DFT results

| compound | case | theory | remark | result |
|---|---|---|---|---|
| SiH adlayer on the Si-terminated HfSi(210) surface (b < c < a) | surface cell area 1.07 nm² | r2SCAN+rVV10//rev-vdW-DF2 | not checked against measurements | E_form per adsorbate (mean, 0.9 nm⁻², reference states SiH4(g), H2(g)) -0.10 eV; E_form per adsorbate (mean, 3.7 nm⁻², reference states SiH4(g), H2(g)) -0.44 eV; E_form per adsorbate (mean, 7.5 nm⁻², reference states SiH4(g), H2(g)) -0.42 eV; E_form per adsorbate (mean, 9.4 nm⁻², reference states SiH4(g), H2(g)) -0.39 eV; E_form per adsorbate (mean, 11.2 nm⁻², reference states SiH4(g), H2(g)) -0.34 eV; E_form per adsorbate (mean, 13.1 nm⁻², reference states SiH4(g), H2(g)) -0.28 eV |
| Ni(111) with an adlayer of B atoms | surface cell area 0.85 nm² | rev-vdW-DF2 | not checked against measurements; the surface itself rearranges; lies above a mixture of thinner and denser layers in rev-vdW-DF2; may be far too high, as forms that rebuild the surface were set aside | E_form per adsorbate (mean, 9.4 nm⁻², reference states BH3(g), H2(g)) -1.35 eV |
| an adlayer of CH3CH(CH2)CH3 on Al-terminated θ-CuAl2(001) | 1.46 nm² cell | RPBE//rev-vdW-DF2 | not checked against measurements; the surface itself rearranges; at best metastable in rev-vdW-DF2; may be far too high, as forms that rebuild the surface were set aside | E_form per adsorbate (mean, 6.2 nm⁻², reference states CH4(g), H2(g)) 4.57 eV |
| adlayer of Cp on Si-terminated C49-TiSi2(021) (axes a < c < b) | surface cell area 1.9 nm² | r2SCAN+rVV10//rev-vdW-DF2 | not checked against measurements | E_form per adsorbate (mean, 3.7 nm⁻², reference states CH4(g), H2(g)) 6.24 eV; E_form per adsorbate (mean, 4.2 nm⁻², reference states CH4(g), H2(g)) 6.31 eV; E_form per adsorbate (mean, 4.7 nm⁻², reference states CH4(g), H2(g)) 6.51 eV; E_form per adsorbate (mean, 5.3 nm⁻², reference states CH4(g), H2(g)) 6.66 eV |
| an adlayer of C2H5 on Al/Sc-terminated Al3Sc(111) | 1.16 nm² cell | optB88-vdW//rev-vdW-DF2 | not checked against measurements | E_form per adsorbate (mean, 7.7 nm⁻², reference states CH4(g), H2(g)) 1.39 eV; E_form per adsorbate (mean, 8.6 nm⁻², reference states CH4(g), H2(g)) 1.57 eV; E_form per adsorbate (mean, 10.3 nm⁻², reference states CH4(g), H2(g)) 1.87 eV |
| Al(CH3) adsorbed on Al/Co-terminated CoAl(110) | surface cell area 0.91 nm² | optB88-vdW//rev-vdW-DF2 | not checked against measurements; at best metastable in rev-vdW-DF2; a forced packing, past saturation | E_form per adsorbate (mean, 11.0 nm⁻², reference states Al(s), CH4(g), H2(g)) -0.08 eV |
| an adlayer of CN on Al-terminated Al3Ti(110) | 1.4 nm² cell | RPBE//rev-vdW-DF2 | not checked against measurements; the surface itself rearranges; at best metastable in rev-vdW-DF2; may be far too high, as forms that rebuild the surface were set aside | mean formation energy per adsorbate at 10.0 per nm², referenced to CH4(g), NH3(g) and H2(g) 2.80 eV |
| an adlayer of atomic C on Ru(0001) | 1.02 nm² cell | optB88-vdW//rev-vdW-DF2 | - | E_form per adsorbate (mean, 13.8 nm⁻², reference states CH4(g), H2(g)) 2.49 eV; E_form per adsorbate (mean, 15.7 nm⁻², reference states CH4(g), H2(g)) 2.72 eV |
| an adlayer of NH2 on Si-terminated hexagonal MoSi2(10-11) | 1.07 nm² cell | rev-vdW-DF2 | not checked against measurements; the surface itself rearranges; may be far too high, as forms that rebuild the surface were set aside | E_form per adsorbate (mean, 16.9 nm⁻², reference states NH3(g), H2(g)) -0.14 eV |
| adlayer of acac on Sc/Si-terminated ScSi(010) (axes c < a < b) | 1.6 nm² cell, acac: acetylacetonate | optB88-vdW//rev-vdW-DF2 | not checked against measurements; the program warned about an electronic state; may be far too high, as forms that rebuild the surface were set aside | mean formation energy per adsorbate at 4.4 per nm², referenced to CH4(g), H2O(g) and H2(g) 2.74 eV |
| NH adsorbed on Al/Ru-terminated RuAl(110) | surface cell area 1.01 nm² | optB88-vdW//rev-vdW-DF2 | not checked against measurements | E_form per adsorbate (mean, 12.8 nm⁻², reference states NH3(g), H2(g)) -0.16 eV |
| (CH3)3CN adsorbed on W(110) | surface cell area 1.14 nm² | RPBE//rev-vdW-DF2 | not checked against measurements; the surface itself rearranges; a forced packing, past saturation | mean formation energy per adsorbate at 4.4 per nm², referenced to CH4(g), NH3(g) and H2(g) 4.06 eV |